Formula & Symmetry & Theory & Result \\
\hline
orthorhombic Mg2HfIn3 & Cmmm, no. 65 & r2SCAN meta-GGA & hafnium 5d density of states at the Fermi energy per eV per hafnium atom 0.82; indium 5s density of states at the Fermi energy per eV per indium atom 0.049; indium 5p density of states at the Fermi energy per eV per indium atom 0.23 \\
orthorhombic Pd2SnSb & Pbcm, no. 57 & r2SCAN meta-GGA & palladium 4d density of states at the Fermi energy per eV per palladium atom 0.24; tin 5s density of states at the Fermi energy per eV per tin atom 0.078; tin 5p density of states at the Fermi energy per eV per tin atom 0.41; antimony 5s density of states at the Fermi energy per eV per antimony atom 0.064; antimony 5p density of states at the Fermi energy per eV per antimony atom 0.45 \\
monoclinic Ca2Ru2CAs2 & C2/m, no. 12 & r2SCAN meta-GGA & calcium 3d density of states at the Fermi energy per eV per calcium atom 0.33; ruthenium 4d density of states at the Fermi energy per eV per ruthenium atom 0.75; carbon 2p density of states at the Fermi energy per eV per carbon atom 0.20; arsenic 4s density of states at the Fermi energy per eV per arsenic atom 0.021; arsenic 4p density of states at the Fermi energy per eV per arsenic atom 0.31 \\
hexagonal Hf6BSb2 & P-62m, no. 189 & r2SCAN meta-GGA & hafnium 5d density of states at the Fermi energy per eV per hafnium atom 0.36; boron 2p density of states at the Fermi energy per eV per boron atom 0.032; antimony 5s density of states at the Fermi energy per eV per antimony atom 0.002; antimony 5p density of states at the Fermi energy per eV per antimony atom 0.042 \\
Zr4InSnC2 & P-6m2 & r2SCAN meta-GGA & zirconium 4d density of states at the Fermi energy per eV per zirconium atom 0.48; indium 5s density of states at the Fermi energy per eV per indium atom 0.023; indium 5p density of states at the Fermi energy per eV per indium atom 0.18; tin 5s density of states at the Fermi energy per eV per tin atom 0.027; tin 5p density of states at the Fermi energy per eV per tin atom 0.25; carbon 2p density of states at the Fermi energy per eV per carbon atom 0.047 \\
orthorhombic CaZn2Al & Cmcm, no. 63 & r2SCAN meta-GGA & calcium 3d density of states at the Fermi energy per eV per calcium atom 0.44; zinc 3d density of states at the Fermi energy per eV per zinc atom 0.010; aluminum 3p density of states at the Fermi energy per eV per aluminum atom 0.56 \\
orthorhombic V3Zn & Cmmm, no. 65 & r2SCAN meta-GGA & vanadium 3d density of states at the Fermi energy per eV per vanadium atom 0.93; zinc 3d density of states at the Fermi energy per eV per zinc atom 0.017 \\
tetragonal Sc2Ni4GaSi3 & P-4m2, no. 115 & r2SCAN meta-GGA & scandium 3d density of states at the Fermi energy per eV per scandium atom 0.76; nickel 3d density of states at the Fermi energy per eV per nickel atom 0.57; gallium 4s density of states at the Fermi energy per eV per gallium atom 0.030; gallium 4p density of states at the Fermi energy per eV per gallium atom 0.29; silicon 3p density of states at the Fermi energy per eV per silicon atom 0.35 \\
trigonal Mn2RhTe6 & P-31m, no. 162 & r²SCAN+rVV10 & manganese 3d density of states at the Fermi energy per eV per manganese atom 0.099; rhodium 4d density of states at the Fermi energy per eV per rhodium atom 0.13; tellurium 5s density of states at the Fermi energy per eV per tellurium atom 0.005; tellurium 5p density of states at the Fermi energy per eV per tellurium atom 0.30 \\
tetragonal BaLaGa & P4/nmm, no. 129 & r²SCAN+rVV10 & barium 5d density of states at the Fermi energy per eV per barium atom 0.65; lanthanum 5d density of states at the Fermi energy per eV per lanthanum atom 0.83; lanthanum 4f density of states at the Fermi energy per eV per lanthanum atom 0.11; gallium 4s density of states at the Fermi energy per eV per gallium atom 0.024; gallium 4p density of states at the Fermi energy per eV per gallium atom 0.56 \\
tetragonal Hf3Pd5 & P4/mmm, no. 123 & r2SCAN meta-GGA & hafnium 5d density of states at the Fermi energy per eV per hafnium atom 0.63; palladium 4d density of states at the Fermi energy per eV per palladium atom 0.12 \\
orthorhombic Zr4CN & Imma, no. 74 & r2SCAN meta-GGA & zirconium 4d density of states at the Fermi energy per eV per zirconium atom 0.54; carbon 2p density of states at the Fermi energy per eV per carbon atom 0.061; nitrogen 2p density of states at the Fermi energy per eV per nitrogen atom 0.057 \\
monoclinic Mg2Ni2RhO6 & C2/m, no. 12 & r²SCAN+U & nickel 3d density of states at the Fermi energy per eV per nickel atom 0.14; rhodium 4d density of states at the Fermi energy per eV per rhodium atom 2.17; oxygen 2p density of states at the Fermi energy per eV per oxygen atom 0.34 \\
tetragonal Mg2CuIn & I4/mmm, no. 139 & r2SCAN meta-GGA & copper 3d density of states at the Fermi energy per eV per copper atom 0.068; indium 5s density of states at the Fermi energy per eV per indium atom 0.090; indium 5p density of states at the Fermi energy per eV per indium atom 0.46 \\
tetragonal Ba2MgAl7 & P-4m2, no. 115 & r2SCAN meta-GGA & barium 5d density of states at the Fermi energy per eV per barium atom 0.27; aluminum 3p density of states at the Fermi energy per eV per aluminum atom 0.20 \\
monoclinic Hf2Se3 & C2/m, no. 12 & r2SCAN meta-GGA & hafnium 5d density of states at the Fermi energy per eV per hafnium atom 0.87; selenium 4p density of states at the Fermi energy per eV per selenium atom 0.10 \\
orthorhombic CaPtIn3 & Pnma, no. 62 & r2SCAN meta-GGA & calcium 3d density of states at the Fermi energy per eV per calcium atom 0.23; platinum 5d density of states at the Fermi energy per eV per platinum atom 0.14; indium 5s density of states at the Fermi energy per eV per indium atom 0.038; indium 5p density of states at the Fermi energy per eV per indium atom 0.24 \\
tetragonal AuZnAl4 & P4/mmm, no. 123 & r2SCAN meta-GGA & gold 5d density of states at the Fermi energy per eV per gold atom 0.029; zinc 3d density of states at the Fermi energy per eV per zinc atom 0.010; aluminum 3p density of states at the Fermi energy per eV per aluminum atom 0.23 \\
cubic Laves phase NpOs2 & - & r2SCAN meta-GGA & neptunium 6d density of states at the Fermi energy per eV per neptunium atom 0.33; neptunium 5f density of states at the Fermi energy per eV per neptunium atom 1.14; osmium 5d density of states at the Fermi energy per eV per osmium atom 0.78 \\
cubic Y4Pd12Ga & Im-3m, no. 229 & r2SCAN meta-GGA & yttrium 4d density of states at the Fermi energy per eV per yttrium atom 0.13; palladium 4d density of states at the Fermi energy per eV per palladium atom 0.047; gallium 4s density of states at the Fermi energy per eV per gallium atom 0.036; gallium 4p density of states at the Fermi energy per eV per gallium atom 0.28 \\
orthorhombic V3WRu2 & Cmmm, no. 65 & r2SCAN meta-GGA & vanadium 3d density of states at the Fermi energy per eV per vanadium atom 1.20; tungsten 5d density of states at the Fermi energy per eV per tungsten atom 0.17; ruthenium 4d density of states at the Fermi energy per eV per ruthenium atom 0.47 \\
orthorhombic Rh2CuZn3 & Cmmm, no. 65 & r2SCAN meta-GGA & rhodium 4d density of states at the Fermi energy per eV per rhodium atom 0.24; copper 3d density of states at the Fermi energy per eV per copper atom 0.023; zinc 3d density of states at the Fermi energy per eV per zinc atom 0.008 \\
monoclinic La4IrCu & P21/m, no. 11 & r2SCAN meta-GGA & lanthanum 5d density of states at the Fermi energy per eV per lanthanum atom 1.25; lanthanum 4f density of states at the Fermi energy per eV per lanthanum atom 0.11; iridium 5d density of states at the Fermi energy per eV per iridium atom 0.30; copper 3d density of states at the Fermi energy per eV per copper atom 0.089 \\
hexagonal V4GaC3 & P63/mmc, no. 194 & r2SCAN meta-GGA & vanadium 3d density of states at the Fermi energy per eV per vanadium atom 0.68; gallium 4s density of states at the Fermi energy per eV per gallium atom 0.001; gallium 4p density of states at the Fermi energy per eV per gallium atom 0.067; carbon 2p density of states at the Fermi energy per eV per carbon atom 0.025 \\
monoclinic Sr5Cu2Zn5 & C2/m, no. 12 & r2SCAN meta-GGA & strontium 4d density of states at the Fermi energy per eV per strontium atom 0.75; copper 3d density of states at the Fermi energy per eV per copper atom 0.055; zinc 3d density of states at the Fermi energy per eV per zinc atom 0.005 \\
tetragonal Mo4Cr5 & I4/mmm, no. 139 & r2SCAN meta-GGA & molybdenum 4d density of states at the Fermi energy per eV per molybdenum atom 0.22; chromium 3d density of states at the Fermi energy per eV per chromium atom 0.21 \\
hexagonal LuPtSn & P-62m, no. 189 & r2SCAN meta-GGA & lutetium 5d density of states at the Fermi energy per eV per lutetium atom 0.33; lutetium 4f density of states at the Fermi energy per eV per lutetium atom 0.001; platinum 5d density of states at the Fermi energy per eV per platinum atom 0.15; tin 5s density of states at the Fermi energy per eV per tin atom 0.027; tin 5p density of states at the Fermi energy per eV per tin atom 0.19 \\
monoclinic La2Pd3Sn2 & C2/m, no. 12 & r2SCAN meta-GGA & lanthanum 5d density of states at the Fermi energy per eV per lanthanum atom 0.48; lanthanum 4f density of states at the Fermi energy per eV per lanthanum atom 0.062; palladium 4d density of states at the Fermi energy per eV per palladium atom 0.15; tin 5s density of states at the Fermi energy per eV per tin atom 0.025; tin 5p density of states at the Fermi energy per eV per tin atom 0.42 \\
tetragonal NpRh2Ge2 & I4/mmm, no. 139 & r2SCAN meta-GGA & neptunium 6d density of states at the Fermi energy per eV per neptunium atom 0.59; neptunium 5f density of states at the Fermi energy per eV per neptunium atom 0.33; rhodium 4d density of states at the Fermi energy per eV per rhodium atom 0.38; germanium 4s density of states at the Fermi energy per eV per germanium atom 0.024; germanium 4p density of states at the Fermi energy per eV per germanium atom 0.20 \\
monoclinic La2Ir2Ge & C2/c, no. 15 & r2SCAN meta-GGA & lanthanum 5d density of states at the Fermi energy per eV per lanthanum atom 0.62; lanthanum 4f density of states at the Fermi energy per eV per lanthanum atom 0.074; iridium 5d density of states at the Fermi energy per eV per iridium atom 0.39; germanium 4s density of states at the Fermi energy per eV per germanium atom 0.033; germanium 4p density of states at the Fermi energy per eV per germanium atom 0.35 \\
tetragonal ZrTa4Ru5 & P4/mmm, no. 123 & r2SCAN meta-GGA & zirconium 4d density of states at the Fermi energy per eV per zirconium atom 0.90; tantalum 5d density of states at the Fermi energy per eV per tantalum atom 0.74; ruthenium 4d density of states at the Fermi energy per eV per ruthenium atom 0.51 \\
tetragonal Sc3RuPt2 & P4/mmm, no. 123 & r2SCAN meta-GGA & scandium 3d density of states at the Fermi energy per eV per scandium atom 0.27; ruthenium 4d density of states at the Fermi energy per eV per ruthenium atom 0.19; platinum 5d density of states at the Fermi energy per eV per platinum atom 0.16 \\